Relaxed structures from a DFT study of the etch step (*N)SiF3 + SF4(g) → *N(SF3) + SiF4(g) (SF4 breaking the last Si-N back bond; once the site has reacted with 2 HF; the site also has a dative bond) on β-Si3N4(0001) with 6.0 NH2 and 6.0 NH per nm²

They can include metastable forms, forms that only their symmetry keeps from distorting, and reference structures, such as a clean host or a free molecule. Many lattices were held, and may come from another functional. Learned potentials proposed many of the starting structures, and made any amorphous part.

A slab (7 F, 45 H, 68 N, 1 S and 45 Si atoms), relaxed in r2SCAN+rVV10 with the first 60 atoms held:
166
Lattice="13.1581 0 0 -6.5791 11.3953 0 0 0 25" pbc="T T F"
H 10.91 0.98 6
H 6.86 1.36 6
H 1.97 1.46 6
H 4.33 4.77 6
H 0.28 5.16 6
H 8.55 5.26 6
H -2.25 8.57 6
H 6.86 8.96 6
H 1.97 9.06 6
H 4.55 1.87 6.36
H -0.66 2.73 6.36
H 9.27 3 6.36
H -2.03 5.66 6.36
H 5.92 6.52 6.36
H 2.69 6.8 6.36
H 4.55 9.46 6.36
H -0.66 10.32 6.36
H -3.89 10.6 6.36
N 8.77 0 7.2
Si 10.49 0.21 7.2
Si 7.73 1.38 7.2
Si 1.52 2.21 7.2
N -0.2 2.39 7.2
N 4.61 2.43 7.2
N 8.75 2.78 7.2
N 2.19 3.8 7.2
Si 3.91 4.01 7.2
Si 1.15 5.18 7.2
Si 8.1 6.01 7.2
N -1.97 6.22 7.2
N 6.38 6.19 7.2
N 2.17 6.58 7.2
N 8.768 7.6 7.2
Si -2.67 7.81 7.2
Si 7.73 8.98 7.2
Si 1.52 9.8 7.2
N -0.2 9.99 7.2
N 4.61 10.02 7.2
N -4.41 10.38 7.2
N 4.39 0 8.65
N 10.98 1.02 8.65
N 1.97 1.37 8.65
N 6.78 1.41 8.65
Si 5.06 1.59 8.65
Si -1.15 2.42 8.65
Si 9.25 3.59 8.65
N -2.19 3.8 8.65
N 4.41 4.82 8.65
N 0.2 5.2 8.65
N 8.55 5.17 8.65
Si -1.52 5.39 8.65
Si 5.43 6.22 8.65
Si 2.67 7.38 8.65
N 4.39 7.6 8.65
N -2.17 8.62 8.65
N 1.97 8.97 8.65
N 6.78 9 8.65
Si 5.06 9.19 8.65
Si -1.15 10.02 8.65
Si -3.91 11.18 8.65
N 8.767 0.008 10.13
Si 10.489 0.199 10.101
Si 7.737 1.398 10.099
Si 1.502 2.216 10.093
N -0.221 2.398 10.09
N 4.633 2.421 10.094
N 8.757 2.799 10.097
Si 3.92 4 10.118
Si 1.161 5.191 10.119
Si 8.084 6.003 10.101
N -1.937 6.218 10.097
N 6.357 6.177 10.096
N 2.181 6.595 10.099
N 8.774 7.588 10.121
Si -2.663 7.797 10.107
Si 7.742 8.978 10.102
Si 1.51 9.81 10.1
N -0.213 9.987 10.094
N 4.619 10.014 10.095
N -4.383 10.367 10.095
N 2.198 3.805 10.174
N 2.01 1.342 11.451
Si 5.06 1.573 11.545
Si -1.169 2.403 11.546
Si 9.259 3.617 11.549
Si 2.685 7.422 11.544
Si -3.894 11.182 11.549
N 10.984 0.998 11.554
N 6.789 1.434 11.564
N -2.18 3.802 11.632
N 4.406 4.795 11.596
N 0.243 5.211 11.602
N 8.539 5.182 11.554
Si -1.489 5.382 11.554
Si 5.421 6.214 11.56
N 4.401 7.608 11.636
N -2.175 8.597 11.563
N 1.971 8.991 11.554
N 6.811 9.034 11.561
Si 5.093 9.197 11.557
Si -1.157 9.987 11.55
N -2.177 11.377 11.649
H 2.119 1.954 12.253
N -0.201 2.426 12.931
N 4.499 2.421 12.924
N 8.788 2.73 12.932
N -2.044 6.231 12.918
N 6.453 6.259 12.911
N 2.224 6.539 12.925
N -0.138 10 12.913
N 4.583 10.061 12.941
Si 10.486 0.23 13.03
Si 7.76 1.371 12.983
Si 8.14 6.049 13.006
Si -2.669 7.816 13.045
Si 7.729 8.999 13.04
Si 1.548 9.805 13.028
N -4.443 10.399 12.972
Si 3.974 4.046 13.102
Si 1.152 5.221 13.086
N 8.773 0.005 13.171
H 0.315 1.6 13.197
N -4.377 7.642 13.153
H 4.123 1.783 13.62
H 9.563 2.657 13.596
N 2.267 3.937 13.578
H -2.518 5.606 13.576
H 2.983 6.529 13.604
H 6.102 6.918 13.608
H 4.209 9.428 13.648
H -0.555 2.936 13.726
H -0.644 10.315 13.73
H -3.882 10.62 13.789
H 5.981 2.131 14.336
H -0.738 5.793 14.331
N 4.625 4.88 14.448
N 8.708 5.227 14.407
N 6.74 8.894 14.448
N 2.097 9.002 14.446
N 10.846 1.104 14.475
N 6.819 1.562 14.486
H 5.609 5.095 14.487
N 0.129 5.284 14.469
N -2.121 8.424 14.542
H 8.454 4.266 14.57
H 1.805 8.051 14.618
H 6.109 9.658 14.644
H -1.122 8.456 14.697
H 11.794 1.304 14.759
H -2.562 9.197 15.018
Si 1.998 3.291 15.113
H 7.408 2.056 15.154
H 10.298 0.796 15.27
H 0.567 5.594 15.329
H 8.797 5.766 15.257
H 7.237 8.611 15.283
H 2.104 9.557 15.292
F -1.952 11.323 15.293
F 3.132 2.227 15.433
H 4.198 4.829 15.36
F 0.678 2.497 15.468
S -0.314 11.3 15.916
F 2.158 4.365 16.28
F 7.818 0.078 16.616
F 5.837 1.159 16.771
F -0.771 10.306 17.109

A slab (7 F, 45 H, 68 N, 1 S and 45 Si atoms), relaxed in r2SCAN+rVV10 with the first 60 atoms held:
166
Lattice="13.1581 0 0 -6.5791 11.3953 0 0 0 25" pbc="T T F"
H 10.91 0.98 6
H 6.86 1.36 6
H 1.97 1.46 6
H 4.33 4.77 6
H 0.28 5.16 6
H 8.55 5.26 6
H -2.25 8.57 6
H 6.86 8.96 6
H 1.97 9.06 6
H 4.55 1.87 6.36
H -0.66 2.73 6.36
H 9.27 3 6.36
H -2.03 5.66 6.36
H 5.92 6.52 6.36
H 2.69 6.8 6.36
H 4.55 9.46 6.36
H -0.66 10.32 6.36
H -3.89 10.6 6.36
N 8.77 0 7.2
Si 10.49 0.21 7.2
Si 7.73 1.38 7.2
Si 1.52 2.21 7.2
N -0.2 2.39 7.2
N 4.61 2.43 7.2
N 8.75 2.78 7.2
N 2.19 3.8 7.2
Si 3.91 4.01 7.2
Si 1.15 5.18 7.2
Si 8.1 6.01 7.2
N -1.97 6.22 7.2
N 6.38 6.19 7.2
N 2.17 6.58 7.2
N 8.768 7.6 7.2
Si -2.67 7.81 7.2
Si 7.73 8.98 7.2
Si 1.52 9.8 7.2
N -0.2 9.99 7.2
N 4.61 10.02 7.2
N -4.41 10.38 7.2
N 4.39 0 8.65
N 10.98 1.02 8.65
N 1.97 1.37 8.65
N 6.78 1.41 8.65
Si 5.06 1.59 8.65
Si -1.15 2.42 8.65
Si 9.25 3.59 8.65
N -2.19 3.8 8.65
N 4.41 4.82 8.65
N 0.2 5.2 8.65
N 8.55 5.17 8.65
Si -1.52 5.39 8.65
Si 5.43 6.22 8.65
Si 2.67 7.38 8.65
N 4.39 7.6 8.65
N -2.17 8.62 8.65
N 1.97 8.97 8.65
N 6.78 9 8.65
Si 5.06 9.19 8.65
Si -1.15 10.02 8.65
Si -3.91 11.18 8.65
N 8.77 0.003 10.125
Si 10.489 0.2 10.101
Si 7.74 1.394 10.1
Si 1.5 2.213 10.096
N -0.224 2.396 10.092
N 4.633 2.425 10.089
N 8.757 2.799 10.097
Si 3.917 4.002 10.115
Si 1.157 5.188 10.12
Si 8.084 6.002 10.104
N -1.937 6.216 10.1
N 6.359 6.183 10.096
N 2.176 6.592 10.095
N -4.381 7.589 10.134
Si -2.66 7.796 10.102
Si 7.74 8.979 10.104
Si 1.509 9.81 10.099
N -0.214 9.983 10.094
N 4.622 10.014 10.094
N -4.383 10.367 10.097
N 2.195 3.803 10.177
N 2.016 1.342 11.454
Si 5.08 1.58 11.535
Si 2.677 7.417 11.539
N 10.977 0.999 11.554
N 6.798 1.418 11.552
Si -1.173 2.402 11.551
Si 9.243 3.604 11.56
N -2.193 3.797 11.642
N 4.395 4.813 11.583
N 0.237 5.207 11.604
N 8.532 5.18 11.561
Si -1.496 5.373 11.558
Si 5.415 6.221 11.556
N 4.392 7.612 11.638
N -2.163 8.604 11.559
N 1.957 8.982 11.552
N 6.806 9.021 11.562
Si 5.087 9.199 11.558
Si -1.146 10.002 11.558
Si -3.887 11.183 11.55
N -2.169 11.384 11.65
H 2.204 1.966 12.233
N -0.193 2.438 12.925
N 4.53 2.453 12.885
N 8.745 2.731 12.943
N -2.072 6.228 12.918
N 6.439 6.272 12.917
N 2.208 6.528 12.915
N -0.154 9.993 12.946
N 4.567 10.061 12.938
Si 10.467 0.233 13.027
Si 7.714 1.367 13.023
Si 8.124 6.04 13.011
Si -2.686 7.823 13.004
Si 7.723 9 13.041
Si 1.545 9.803 13.023
N -4.434 10.38 12.955
Si 3.992 4.049 13.091
Si 1.15 5.197 13.09
N 8.759 0.001 13.179
H 0.373 1.64 13.168
N -4.38 7.633 13.189
H 9.505 2.671 13.625
N 2.29 3.941 13.589
H -2.556 5.599 13.565
H 2.936 6.584 13.619
H 6.101 6.944 13.608
H 4.181 9.428 13.64
H -0.501 10.658 13.637
H 4.38 1.847 13.682
H -0.527 2.95 13.727
H -3.955 10.627 13.814
H -0.727 5.825 14.318
N 6.697 1.32 14.419
N 8.673 5.204 14.419
N 2.099 8.964 14.43
N 10.859 1.114 14.458
H 8.398 4.237 14.532
N 4.684 4.708 14.512
H 5.646 5.016 14.479
N 0.11 5.269 14.456
N -2.073 8.547 14.488
H -1.056 8.61 14.458
N 6.732 8.916 14.451
H 1.728 8.032 14.563
H 6.082 9.68 14.583
H 11.817 1.31 14.711
H 6.172 2.148 14.674
Si 2.096 3.241 15.111
H 7.107 0.893 15.239
H 4.148 5.25 15.173
H 10.334 0.817 15.271
H 8.587 5.719 15.286
H -2.332 7.93 15.255
H 7.275 8.775 15.296
H 1.969 9.504 15.279
F 3.211 2.147 15.394
F 0.762 2.46 15.446
H 0.534 5.474 15.351
S -2.081 10.584 16.011
F -3.767 10.75 15.968
F 2.226 4.297 16.295
F -0.403 10.276 16.251
F -2.323 9.404 17.029
F 4.573 0.303 17.13

A slab (3 F, 45 H, 68 N, 1 S and 44 Si atoms), relaxed in r2SCAN+rVV10 with the first 60 atoms held:
161
Lattice="13.1581 0 0 -6.5791 11.3953 0 0 0 25" pbc="T T F"
H 10.91 0.98 6
H 6.86 1.36 6
H 1.97 1.46 6
H 4.33 4.77 6
H 0.28 5.16 6
H 8.55 5.26 6
H -2.25 8.57 6
H 6.86 8.96 6
H 1.97 9.06 6
H 4.55 1.87 6.36
H -0.66 2.73 6.36
H 9.27 3 6.36
H -2.03 5.66 6.36
H 5.92 6.52 6.36
H 2.69 6.8 6.36
H 4.55 9.46 6.36
H -0.66 10.32 6.36
H -3.89 10.6 6.36
N 8.77 0 7.2
Si 10.49 0.21 7.2
Si 7.73 1.38 7.2
Si 1.52 2.21 7.2
N -0.2 2.39 7.2
N 4.61 2.43 7.2
N 8.75 2.78 7.2
N 2.19 3.8 7.2
Si 3.91 4.01 7.2
Si 1.15 5.18 7.2
Si 8.1 6.01 7.2
N -1.97 6.22 7.2
N 6.38 6.19 7.2
N 2.17 6.58 7.2
N 8.768 7.6 7.2
Si -2.67 7.81 7.2
Si 7.73 8.98 7.2
Si 1.52 9.8 7.2
N -0.2 9.99 7.2
N 4.61 10.02 7.2
N -4.41 10.38 7.2
N 4.39 0 8.65
N 10.98 1.02 8.65
N 1.97 1.37 8.65
N 6.78 1.41 8.65
Si 5.06 1.59 8.65
Si -1.15 2.42 8.65
Si 9.25 3.59 8.65
N -2.19 3.8 8.65
N 4.41 4.82 8.65
N 0.2 5.2 8.65
N 8.55 5.17 8.65
Si -1.52 5.39 8.65
Si 5.43 6.22 8.65
Si 2.67 7.38 8.65
N 4.39 7.6 8.65
N -2.17 8.62 8.65
N 1.97 8.97 8.65
N 6.78 9 8.65
Si 5.06 9.19 8.65
Si -1.15 10.02 8.65
Si -3.91 11.18 8.65
N 8.769 0.004 10.134
Si 10.489 0.203 10.103
Si 7.737 1.396 10.104
Si 1.502 2.212 10.098
N -0.222 2.406 10.096
N 4.634 2.424 10.093
N 8.76 2.796 10.097
Si 3.921 3.998 10.115
Si 1.158 5.188 10.119
Si 8.088 6.003 10.099
N -1.938 6.221 10.097
N 6.361 6.181 10.09
N 2.18 6.589 10.096
N -4.381 7.587 10.121
Si -2.662 7.803 10.106
Si 7.74 8.974 10.099
Si 1.506 9.808 10.101
N -0.215 9.986 10.095
N 4.617 10.015 10.092
N -4.378 10.36 10.095
N 2.197 3.805 10.188
N 2.012 1.336 11.449
Si 5.074 1.58 11.545
Si 5.428 6.23 11.549
Si 2.68 7.412 11.541
N 6.798 9.003 11.546
Si 5.087 9.196 11.549
Si -3.888 11.177 11.548
N 10.989 1.004 11.555
N 6.795 1.433 11.56
Si -1.171 2.416 11.557
Si 9.244 3.608 11.559
N -2.195 3.808 11.643
N 4.418 4.805 11.583
N 0.232 5.215 11.602
N 8.536 5.18 11.551
Si -1.51 5.39 11.561
N 4.391 7.609 11.634
N -2.174 8.61 11.555
N 1.955 8.973 11.555
Si -1.152 9.998 11.561
N -2.17 11.389 11.651
H 2.148 1.918 12.266
N 4.515 2.448 12.916
N -0.209 2.479 12.949
N 8.751 2.731 12.942
N -2.052 6.26 12.922
N 6.454 6.273 12.901
N 2.232 6.5 12.917
N -0.144 10.008 12.939
N 4.573 10.057 12.932
Si 10.477 0.23 13.021
Si 7.723 1.366 13.022
Si 8.139 6.048 12.999
Si -2.683 7.85 13.04
Si 7.72 8.996 13.024
Si 1.547 9.806 13.021
N -4.442 10.377 12.953
Si 4.062 4.072 13.099
Si 1.108 5.243 13.093
N -4.385 7.642 13.145
N 8.772 0.002 13.181
H 0.394 1.72 13.225
H 4.17 1.811 13.627
H 9.501 2.698 13.634
N 2.308 3.944 13.627
H -2.52 5.635 13.584
H 2.977 6.501 13.611
H 6.112 6.949 13.585
H 4.178 9.421 13.625
H -0.497 10.667 13.633
H -0.573 3.012 13.727
H -4.374 10.956 13.783
H -0.749 5.851 14.334
N 6.714 1.301 14.425
F 1.991 1.494 14.351
N 4.624 4.962 14.433
N 8.691 5.227 14.408
N 6.737 8.921 14.438
N 2.115 8.966 14.42
N 10.88 1.099 14.462
H 5.593 5.229 14.494
N 0.078 5.276 14.452
N -2.159 8.524 14.527
H 6.093 2.08 14.6
H 8.388 4.28 14.585
H 1.78 8.026 14.581
H -1.177 8.768 14.562
H 6.074 9.665 14.602
H 11.848 1.275 14.686
H -2.7 9.308 14.869
S 1.951 3.214 14.984
H 10.384 0.767 15.28
H 7.203 1.042 15.273
H 4.148 4.903 15.321
H 0.524 5.429 15.346
H 8.768 5.778 15.251
H 7.233 8.668 15.283
H 2.083 9.507 15.275
F 3.355 2.751 15.607
F 2.193 4.643 16.06

A slab (3 F, 45 H, 68 N, 1 S and 44 Si atoms), relaxed in r2SCAN+rVV10 with the first 60 atoms held:
161
Lattice="13.1581 0 0 -6.5791 11.3953 0 0 0 25" pbc="T T F"
H 10.91 0.98 6
H 6.86 1.36 6
H 1.97 1.46 6
H 4.33 4.77 6
H 0.28 5.16 6
H 8.55 5.26 6
H -2.25 8.57 6
H 6.86 8.96 6
H 1.97 9.06 6
H 4.55 1.87 6.36
H -0.66 2.73 6.36
H 9.27 3 6.36
H -2.03 5.66 6.36
H 5.92 6.52 6.36
H 2.69 6.8 6.36
H 4.55 9.46 6.36
H -0.66 10.32 6.36
H -3.89 10.6 6.36
N 8.77 0 7.2
Si 10.49 0.21 7.2
Si 7.73 1.38 7.2
Si 1.52 2.21 7.2
N -0.2 2.39 7.2
N 4.61 2.43 7.2
N 8.75 2.78 7.2
N 2.19 3.8 7.2
Si 3.91 4.01 7.2
Si 1.15 5.18 7.2
Si 8.1 6.01 7.2
N -1.97 6.22 7.2
N 6.38 6.19 7.2
N 2.17 6.58 7.2
N 8.768 7.6 7.2
Si -2.67 7.81 7.2
Si 7.73 8.98 7.2
Si 1.52 9.8 7.2
N -0.2 9.99 7.2
N 4.61 10.02 7.2
N -4.41 10.38 7.2
N 4.39 0 8.65
N 10.98 1.02 8.65
N 1.97 1.37 8.65
N 6.78 1.41 8.65
Si 5.06 1.59 8.65
Si -1.15 2.42 8.65
Si 9.25 3.59 8.65
N -2.19 3.8 8.65
N 4.41 4.82 8.65
N 0.2 5.2 8.65
N 8.55 5.17 8.65
Si -1.52 5.39 8.65
Si 5.43 6.22 8.65
Si 2.67 7.38 8.65
N 4.39 7.6 8.65
N -2.17 8.62 8.65
N 1.97 8.97 8.65
N 6.78 9 8.65
Si 5.06 9.19 8.65
Si -1.15 10.02 8.65
Si -3.91 11.18 8.65
N 8.77 0.005 10.134
Si 10.491 0.204 10.104
Si 7.736 1.396 10.103
Si 1.499 2.21 10.098
N -0.224 2.405 10.096
N 4.63 2.423 10.089
N 8.76 2.796 10.097
Si 3.916 3.997 10.112
Si 1.156 5.189 10.123
Si 8.087 6 10.103
N -1.939 6.217 10.097
N 6.36 6.181 10.094
N 2.181 6.589 10.095
N 8.776 7.586 10.132
Si -2.661 7.798 10.104
Si 7.742 8.977 10.101
Si 1.507 9.81 10.1
N -0.216 9.986 10.095
N 4.618 10.016 10.092
N -4.381 10.361 10.088
N 2.194 3.803 10.189
N 2.001 1.327 11.447
Si 5.067 1.571 11.536
Si 2.683 7.416 11.536
Si -3.899 11.171 11.549
N 10.991 1.002 11.558
N 6.789 1.426 11.556
Si -1.162 2.41 11.565
Si 9.249 3.603 11.559
N -2.19 3.803 11.646
N 4.407 4.809 11.58
N 0.234 5.221 11.607
N 8.529 5.174 11.558
Si -1.507 5.385 11.562
Si 5.423 6.229 11.552
N 4.395 7.613 11.634
N -2.168 8.603 11.555
N 1.956 8.976 11.553
N 6.803 9.022 11.555
Si 5.088 9.201 11.553
Si -1.153 9.997 11.56
N -2.179 11.38 11.656
H 2.122 1.895 12.276
N 4.497 2.442 12.892
N 8.754 2.722 12.938
N -2.078 6.256 12.909
N 6.439 6.263 12.915
N 2.233 6.505 12.906
N -0.15 9.999 12.941
N 4.566 10.059 12.934
N -4.436 10.363 12.95
Si 10.473 0.233 13.025
Si 7.717 1.363 13.019
N -0.203 2.469 12.955
Si 8.128 6.033 13.011
Si -2.695 7.848 13.022
Si 7.719 8.992 13.033
Si 1.542 9.803 13.021
Si 4.035 4.058 13.083
Si 1.098 5.258 13.113
H 0.436 1.746 13.246
N -4.393 7.625 13.187
N 2.187 11.394 13.184
H 4.153 1.803 13.601
H 9.511 2.668 13.622
H -2.505 5.623 13.589
H 2.919 6.598 13.648
H 6.105 6.947 13.597
H 4.188 9.42 13.632
H -0.505 10.663 13.63
H -0.493 3.081 13.703
N 2.278 3.964 13.657
H -3.798 10.474 13.733
H -0.709 6.035 14.331
N 6.702 1.31 14.416
F 2.214 1.564 14.432
N 8.663 5.19 14.417
N 0.047 5.371 14.439
N -2.219 8.707 14.436
N 6.71 8.897 14.435
N 2.097 8.957 14.426
N 10.87 1.113 14.457
H 8.38 4.226 14.535
N 4.689 4.735 14.5
H 5.646 5.055 14.494
H 6.076 2.089 14.581
H 1.694 8.049 14.616
H -1.237 8.896 14.58
H 6.09 9.68 14.597
H 11.829 1.355 14.654
S 2.327 3.235 15.075
H 4.12 5.175 15.208
H 10.398 0.785 15.289
H 7.183 1.058 15.27
H 8.621 5.707 15.284
H -2.675 8.417 15.291
H 7.223 8.672 15.278
H 2.1 9.521 15.267
H 0.464 5.37 15.359
F 0.828 3.007 15.55
F 2.245 4.762 16.043

A slab (3 F, 45 H, 68 N, 1 S and 44 Si atoms), relaxed in r2SCAN+rVV10 with the first 60 atoms held:
161
Lattice="13.1581 0 0 -6.5791 11.3953 0 0 0 25" pbc="T T F"
H 10.91 0.98 6
H 6.86 1.36 6
H 1.97 1.46 6
H 4.33 4.77 6
H 0.28 5.16 6
H 8.55 5.26 6
H -2.25 8.57 6
H 6.86 8.96 6
H 1.97 9.06 6
H 4.55 1.87 6.36
H -0.66 2.73 6.36
H 9.27 3 6.36
H -2.03 5.66 6.36
H 5.92 6.52 6.36
H 2.69 6.8 6.36
H 4.55 9.46 6.36
H -0.66 10.32 6.36
H -3.89 10.6 6.36
N 8.77 0 7.2
Si 10.49 0.21 7.2
Si 7.73 1.38 7.2
Si 1.52 2.21 7.2
N -0.2 2.39 7.2
N 4.61 2.43 7.2
N 8.75 2.78 7.2
N 2.19 3.8 7.2
Si 3.91 4.01 7.2
Si 1.15 5.18 7.2
Si 8.1 6.01 7.2
N -1.97 6.22 7.2
N 6.38 6.19 7.2
N 2.17 6.58 7.2
N 8.768 7.6 7.2
Si -2.67 7.81 7.2
Si 7.73 8.98 7.2
Si 1.52 9.8 7.2
N -0.2 9.99 7.2
N 4.61 10.02 7.2
N -4.41 10.38 7.2
N 4.39 0 8.65
N 10.98 1.02 8.65
N 1.97 1.37 8.65
N 6.78 1.41 8.65
Si 5.06 1.59 8.65
Si -1.15 2.42 8.65
Si 9.25 3.59 8.65
N -2.19 3.8 8.65
N 4.41 4.82 8.65
N 0.2 5.2 8.65
N 8.55 5.17 8.65
Si -1.52 5.39 8.65
Si 5.43 6.22 8.65
Si 2.67 7.38 8.65
N 4.39 7.6 8.65
N -2.17 8.62 8.65
N 1.97 8.97 8.65
N 6.78 9 8.65
Si 5.06 9.19 8.65
Si -1.15 10.02 8.65
Si -3.91 11.18 8.65
N 8.773 -0.001 10.135
Si 10.492 0.201 10.105
Si 7.742 1.393 10.101
Si 1.51 2.212 10.095
N -0.215 2.401 10.096
N 4.642 2.425 10.095
N 8.762 2.796 10.099
Si 3.928 3.998 10.113
Si 1.16 5.178 10.111
Si 8.089 6.008 10.099
N -1.941 6.227 10.098
N 6.36 6.183 10.09
N 2.173 6.587 10.103
N 8.772 7.593 10.109
Si -2.669 7.811 10.102
Si 7.735 8.977 10.099
Si 1.507 9.804 10.104
N -0.213 9.989 10.093
N 4.613 10.01 10.095
N -4.394 10.372 10.097
N 2.207 3.801 10.177
N 2.024 1.352 11.458
Si 5.09 1.581 11.543
Si -1.17 2.425 11.548
N 8.556 5.194 11.546
N -2.217 8.656 11.533
N 6.787 8.993 11.544
N 10.987 1.007 11.561
N 6.805 1.421 11.557
Si 9.247 3.618 11.557
N -2.194 3.811 11.639
N 4.42 4.805 11.58
N 0.231 5.156 11.58
Si -1.509 5.399 11.561
Si 5.433 6.228 11.554
Si 2.656 7.394 11.566
N 1.951 8.968 11.563
Si 5.076 9.181 11.552
Si -1.159 10.008 11.553
Si -3.89 11.181 11.55
N 4.407 0.005 11.652
N 4.374 7.593 11.659
H 2.257 1.956 12.237
N 4.562 2.45 12.924
N 8.733 2.744 12.934
N -1.985 6.331 12.887
N 6.474 6.257 12.895
N -0.15 10.011 12.933
N 4.572 10.051 12.934
Si 10.473 0.22 13.018
Si 7.725 1.372 13.024
N -0.21 2.484 12.97
Si 8.169 6.046 13.01
N 2.162 6.486 12.951
Si -2.677 7.871 13.025
Si 7.717 8.988 13.018
Si 1.539 9.809 13.023
N -4.463 10.385 12.95
H 0.449 1.719 13.067
Si 4.09 4.069 13.096
Si 1.093 5.166 13.067
N -4.375 7.648 13.127
N 8.77 0.007 13.182
H 4.235 1.815 13.644
N 2.34 3.905 13.579
H 2.924 6.464 13.631
H 6.131 6.924 13.588
H 4.164 9.417 13.623
H -0.514 10.656 13.633
H 9.369 2.893 13.71
H -0.854 2.441 13.757
H -1.659 5.962 13.774
H -4.411 10.967 13.778
N 6.735 1.307 14.44
F 1.985 1.492 14.369
N 4.626 4.973 14.429
N 0.048 5.213 14.431
N 8.644 5.236 14.446
N 6.74 8.896 14.434
N 2.111 8.977 14.424
N 10.955 1.033 14.487
H 5.589 5.257 14.5
N -2.167 8.53 14.523
H 6.124 2.086 14.644
H -0.568 4.426 14.584
H 1.774 8.04 14.592
H -1.188 8.776 14.58
H 6.052 9.612 14.611
H 11.877 0.805 14.844
H 8.177 4.398 14.754
H -2.724 9.293 14.884
S 1.968 3.213 14.954
H 10.283 0.903 15.233
H 8.97 5.809 15.21
H 7.206 0.987 15.275
H 4.131 4.925 15.308
H 0.464 5.501 15.305
H 7.225 8.615 15.275
H 2.104 9.522 15.276
F 3.368 2.752 15.591
F 2.236 4.673 16.01

A slab (3 F, 45 H, 68 N, 1 S and 44 Si atoms), relaxed in r2SCAN+rVV10 with the first 60 atoms held:
161
Lattice="13.1581 0 0 -6.5791 11.3953 0 0 0 25" pbc="T T F"
H 10.91 0.98 6
H 6.86 1.36 6
H 1.97 1.46 6
H 4.33 4.77 6
H 0.28 5.16 6
H 8.55 5.26 6
H -2.25 8.57 6
H 6.86 8.96 6
H 1.97 9.06 6
H 4.55 1.87 6.36
H -0.66 2.73 6.36
H 9.27 3 6.36
H -2.03 5.66 6.36
H 5.92 6.52 6.36
H 2.69 6.8 6.36
H 4.55 9.46 6.36
H -0.66 10.32 6.36
H -3.89 10.6 6.36
N 8.77 0 7.2
Si 10.49 0.21 7.2
Si 7.73 1.38 7.2
Si 1.52 2.21 7.2
N -0.2 2.39 7.2
N 4.61 2.43 7.2
N 8.75 2.78 7.2
N 2.19 3.8 7.2
Si 3.91 4.01 7.2
Si 1.15 5.18 7.2
Si 8.1 6.01 7.2
N -1.97 6.22 7.2
N 6.38 6.19 7.2
N 2.17 6.58 7.2
N 8.768 7.6 7.2
Si -2.67 7.81 7.2
Si 7.73 8.98 7.2
Si 1.52 9.8 7.2
N -0.2 9.99 7.2
N 4.61 10.02 7.2
N -4.41 10.38 7.2
N 4.39 0 8.65
N 10.98 1.02 8.65
N 1.97 1.37 8.65
N 6.78 1.41 8.65
Si 5.06 1.59 8.65
Si -1.15 2.42 8.65
Si 9.25 3.59 8.65
N -2.19 3.8 8.65
N 4.41 4.82 8.65
N 0.2 5.2 8.65
N 8.55 5.17 8.65
Si -1.52 5.39 8.65
Si 5.43 6.22 8.65
Si 2.67 7.38 8.65
N 4.39 7.6 8.65
N -2.17 8.62 8.65
N 1.97 8.97 8.65
N 6.78 9 8.65
Si 5.06 9.19 8.65
Si -1.15 10.02 8.65
Si -3.91 11.18 8.65
N 8.768 0.003 10.135
Si 10.489 0.202 10.102
Si 7.735 1.395 10.104
Si 1.5 2.212 10.097
N -0.224 2.406 10.096
N 4.631 2.421 10.094
N 8.759 2.795 10.096
Si 3.919 3.996 10.114
Si 1.158 5.189 10.12
Si 8.089 6.002 10.101
N -1.939 6.217 10.098
N 6.362 6.183 10.09
N 2.18 6.59 10.096
N -4.38 7.588 10.132
Si -2.659 7.8 10.105
Si 7.743 8.978 10.1
Si 1.506 9.808 10.102
N -0.216 9.988 10.096
N 4.618 10.015 10.092
N -4.378 10.361 10.088
N 2.197 3.804 10.186
N 2 1.327 11.444
Si 5.069 1.578 11.549
Si 5.426 6.229 11.547
Si 2.682 7.412 11.542
Si -3.897 11.173 11.549
N 10.985 1.002 11.555
N 6.791 1.428 11.56
Si -1.17 2.411 11.556
Si 9.246 3.602 11.557
N -2.193 3.803 11.643
N 4.418 4.805 11.58
N 0.232 5.214 11.602
N 8.536 5.176 11.554
Si -1.507 5.384 11.561
N 4.394 7.611 11.631
N -2.161 8.602 11.557
N 1.954 8.973 11.555
N 6.805 9.023 11.554
Si 5.089 9.198 11.552
Si -1.151 10 11.563
N -2.177 11.384 11.663
H 2.101 1.894 12.276
N -0.207 2.461 12.949
N 4.517 2.451 12.919
N 8.755 2.723 12.938
N -2.067 6.248 12.921
N 6.453 6.277 12.898
N 2.232 6.502 12.916
N -0.147 10 12.943
N 4.571 10.057 12.933
N -4.431 10.361 12.948
Si 10.473 0.227 13.021
Si 7.72 1.362 13.022
Si 8.133 6.036 13.004
Si -2.682 7.847 13.026
Si 7.725 8.988 13.03
Si 1.545 9.801 13.024
Si 4.054 4.074 13.097
Si 1.112 5.241 13.095
H 0.358 1.673 13.226
N -4.381 7.625 13.186
N 2.189 11.394 13.181
H 4.158 1.815 13.624
H 9.507 2.683 13.626
N 2.304 3.944 13.616
H -2.539 5.619 13.575
H 2.98 6.496 13.608
H 6.111 6.955 13.581
H 4.18 9.419 13.627
H -0.504 10.658 13.636
H -0.584 2.98 13.731
H -3.785 10.461 13.726
F 2.019 1.54 14.346
H -0.749 5.859 14.32
N 6.714 1.302 14.424
N 4.609 4.973 14.428
N 8.668 5.191 14.411
N 0.07 5.275 14.443
N -2.21 8.709 14.439
N 6.717 8.889 14.432
N 2.115 8.964 14.422
N 10.874 1.095 14.465
H 8.363 4.235 14.536
H 5.578 5.233 14.502
H 6.076 2.067 14.594
H 1.791 8.021 14.587
H -1.226 8.878 14.593
H 6.081 9.658 14.592
H 11.841 1.244 14.709
S 1.951 3.194 14.971
H 10.356 0.773 15.274
H 7.193 1.039 15.276
H 4.116 4.922 15.307
H 0.517 5.402 15.343
H 8.625 5.715 15.275
H -2.674 8.417 15.289
H 7.224 8.662 15.278
H 2.103 9.505 15.277
F 3.36 2.772 15.621
F 2.181 4.666 16.044
